DFT results

Compound  Symmetry  Case  lab value  Method  Remark  Result
CdS  R3m  neutral vacancy on the S sublattice (site 3 of 3), 24-atom supercell  undoped CdS (P63mc): band gap 2.42 eV (bulk)  DFT-HSE06  -  computed largest spacing between adjacent energy levels near the Fermi level 2.219 eV; computed E_LUMO − E_HOMO 2.219 eV
HfTi2GeO8  Pmm2  Si substituting for Ge, 1 in 4  -  DFT-r2SCAN  -  computed largest spacing between adjacent energy levels near the Fermi level 2.197 eV; computed E_LUMO − E_HOMO 2.197 eV
KAs(0 0 1) surface  P2_12_12_1  11.5 Å thick film  -  DFT-HSE06  -  computed smallest direct gap 1.328 eV
GdAlO3  Imma  neutral Al vacancy, 40-atom cell, from the pure elements  -  DFT-r2SCAN  doubtful: the cells may be in different spin or electronic states, so their differences needn't come from the stated change  energy of formation 13.47 eV
CuAgSb2  Pm  -  -  DFT-PBEsol  -  cell volume per atom 20.1 Å³/atom
Zr4RhGa  I422  neutral Rh vacancy, 24-atom cell  -  DFT-PBEsol  -  DOS within ~0.4 eV of E_F 1.052 states/eV per atom
MgTmSn  I4/mmm  -  -  DFT-PBEsol  -  ΔH_f -0.52 eV per atom
Zr2CoNi(1 0 0) surface  P2_1/m  9.8 Å thick film  -  EAM (force field)  -  surface formation energy 2.02 J/m²
FeCo5Al4  -  (110) film, about 8 Å thick, with Sn for the outermost Al  -  vdW-DF2  -  DOS within ~0.2 eV of E_F 0.539 states/eV per atom; near-E_F spin polarization -7.66 %; largest local magnetic moment (spin contribution) 2.608 μ_B
Hf4Ti3C2N5  R3m  P substituting for N (site 2 of 5), 6.67% P  -  MS0  -  DOS within ~0.4 eV of E_F 0.302 states/eV per atom
BaTiO3  C2/c  (110) surface, 15.1 Å film  -  DFT-PBEsol  -  ionization energy 5.51 eV
Tl2Pb2Se3  C2/m  -  -  PET-MAD-S 1.6 (machine-learned potential)  -  ΔH_f -0.58 eV per atom
MgAgAs-type TiPtGe  -  -  -  TASK  -  computed largest spacing between adjacent energy levels near the Fermi level 1.249 eV; computed E_LUMO − E_HOMO 1.249 eV
chi-WCo3  -  In substituting for W, 1-in-6 replacement  -  BEEF-vdW  -  DOS within ~0.4 eV of E_F 1.019 states/eV per atom; near-E_F spin polarization -12.10 %; net μ_spin per cell 6.265 μ_B; largest local magnetic moment (spin contribution) 0.444 μ_B
BiGaO3(0 0 1) surface  Pcca  5.0 Å thick film  -  DFT-r2SCAN  -  surface formation energy 0.99 J/m²
LaCe3Ni4Bi4  P-43m  -  -  PBEsol+SOC  -  DOS within ~0.4 eV of E_F 1.876 states/eV per atom; largest local magnetic moment (spin contribution) 0.670 μ_B; maximum absolute m_orb over all atomic sites 0.641 μ_B; excess enthalpy over a mechanical mixture of F-43m LaNiBi and F-43m CeNiBi 4.621 meV/atom
LaCrS3  Pnma  Sb substituting for S (next to 2 Cr), 1-in-24 replacement  -  BEEF-vdW  doubtful: the moment doesn't fit the electron count, so bands are partly filled on this k-mesh  net μ_spin per cell 24.78 μ_B; largest local magnetic moment (spin contribution) 3.093 μ_B
SrO2  Cmcm  -  SrO2 (I4/mmm): formation enthalpy -631.4 kJ/mol (298 K)  DFT-HSE06  -  ΔH_f -1.89 eV per atom
Ir5Co9  P3m1  -  -  PET-OMat-S (machine-learned potential)  -  ΔH_f 0.04 eV per atom
La6SnBi  P4/mmm  neutral Sn antisite on the Bi site, vs. pure elements, 32 atoms/cell  -  DFT-r2SCAN  -  energy of formation 0.19 eV
Na5HCl4  R-3m  -  -  PET-OMat-S+D3(BJ) (machine-learned potential)  -  modulus of rigidity (Hill average) 15.10 GPa; aggregate Young's modulus Y (VRH) 37.23 GPa; stiffness matrix element C11 41.31 GPa; stiffness matrix element C12 14.71 GPa; stiffness matrix element C13 14.48 GPa; stiffness matrix element C33 38.86 GPa
TaW3S2Se6  Pm  neutral Se-on-W antisite (site 2 of 3), 24-atom cell  -  r²SCAN+rVV10  -  DOS within ~0.4 eV of E_F 0.168 states/eV per atom
MgYAl4  Immm  (100) surface, 4.5 Å film  -  DFT (LDA)  doubtful: it includes the strain energy of another functional's geometry  surface formation energy 1.22 J/m²
InGa3PAs3(11-20) surface  R3m  4.0 Å thick film  -  HSEsol+SOC  -  electron affinity (EA) 3.50 eV
In4PAsSb2  I-42m  neutral As antisite on the Sb site, vs. pure elements, 32 atoms/cell  -  DFT-PBEsol  -  energy of formation -0.31 eV
YScAl2O6  Pmn2_1  -  -  DFT-PBEsol  -  cell volume per atom 9.7 Å³/atom
Ni2SnO4  Fd-3m  -  -  TM  doubtful: the cell isn't fully relaxed  magnetic moment per atom 0.57 μB/atom
Ir3Zn2  R-3m  -  -  DFT-HSE06  -  DOS within ~0.2 eV of E_F 0.294 states/eV per atom
TaCoNiSi3  R3m  -  -  DFT-PBEsol  -  DOS within ~0.4 eV of E_F 0.262 states/eV per atom
La2ScFeO6  P-1  neutral Li interstitial, 30-atom cell  -  DFT-PBEsol  not the ground state  net μ_spin per cell 14 μ_B; largest local magnetic moment (spin contribution) 3.735 μ_B
Ta6WC7  P-1  neutral vacancy on the C sublattice (site 2 of 4), 42-atom supercell  -  DFT-PBEsol  doubtful: it relaxed to a cell whose proportions differ from the given one's by over 8%  DOS within ~0.4 eV of E_F 0.345 states/eV per atom
Sr3Rh2Zn  R-3c  Ca substituting for Sr, 1-in-12 replacement  -  AM05  -  DOS within ~0.4 eV of E_F 0.458 states/eV per atom